Calculated properties

compound  space group  system  method  remark  result
Ge₆S₃Se₂Te  Cm  Te_Se× (site 2 of 2), 36-atom cell, from the pure elements  DFT (LDA)  doubtful: it includes the strain energy of another functional's geometry  formation energy 0.45 eV
CuCd₂GaS₄ (copper cadmium gallium sulfide)  Cm  Cd_Ga×, 32-atom cell  DFT-r2SCAN  doubtful  cell spin magnetic moment 0.119 μ_B; largest atomic spin magnetic moment 0.099 μ_B
Ta₂AlC (tantalum aluminum carbide)  R3m  V_C×, 28-atom cell  mBEEF  -  near-Fermi-level density of states (DOS, window half-width ≈ 0.4 eV) 0.335 states/eV per atom
Ba-Ga-Al compound BaGa₂Al₄  Cmmm  -  MACE-MPA-0 (machine-learned potential)  -  formation energy from the elements -0.21 eV/atom
NaCd₄As₃ (sodium cadmium arsenide)  R-3m  (11-20) surface, 6.7 Å film  DFT (LDA)  -  work function φ 4.71 eV
At₃Sb  R-3  isolated sheet, 3 layers  DFT (LDA)  -  electron effective mass m* 0.18 m0
Hf2IrCo2  -  (100) film, about 10 Å thick (on the ordered crystal's own axes), with Ni for the outermost Co  DFT-HSE06  -  near-Fermi-level density of states (DOS, window half-width ≈ 0.2 eV) 0.440 states/eV per atom
Ge₂LuO₇Y  C2  -  DFT (LDA)  doubtful: it includes the strain energy of another functional's geometry  formation energy from the elements -2.89 eV/atom
Y-Zr-In compound YZr₅In₆  Immm  -  r²SCAN+D3(BJ)-ATM  doubtful: it includes the strain energy of another functional's geometry  formation energy from the elements -0.46 eV/atom
HfSnO₄ (hafnium tin oxide)  P-42₁m  Sn_Hf×, 24-atom cell, from the pure elements  DFT-r2SCAN  doubtful  formation energy 5.52 eV
Ag-Zn-In compound Ag₃ZnIn₈  Pm-3m  (111) surface, 7.5 Å film  DFT-PBEsol  -  surface energy γ 0.62 J/m2
Li₂IrSi₃ (lithium iridium silicide)  P6₃/mmc  (10-10) surface, 12.9 Å film  BLYP  -  near-Fermi-level density of states (DOS, window half-width ≈ 0.2 eV) 0.253 states/eV per atom
Ti-Ru-Rh-Zn compound TiRuRhZn  -  (110)-oriented film, about 9 Å thick, with Co for the outermost Rh  HISS+SOC  doubtful: the run may have ended in a false, metastable or unconverged electronic or spin state  work function φ 4.63 eV
MgLa₂Cu₄Si₃ (magnesium lanthanum copper silicide)  C222  Al_Si (5-fold site), 1 in 9  DFT-PBEsol  -  energy of substitution 0.81 eV
AgCuHgS₂Se₂Sn  P1  -  DFT-r2SCAN  -  crystallographic density Dx 6.030 g/cm3; mean NN distance 2.434 angstrom; a-axis lattice constant 7.143 angstrom; unit cell dimension b 7.189 angstrom; cell length c 8.106 angstrom; mean separation ⟨d⟩ between copper and its 4 closest neighbors 2.379 angstrom
Fe-Rh-Co compound FeRh₂Co  I-4m2  (100) surface, 5.5 Å film  BLYP  doubtful: it includes the strain energy of another functional's geometry  surface energy γ 1.72 J/m2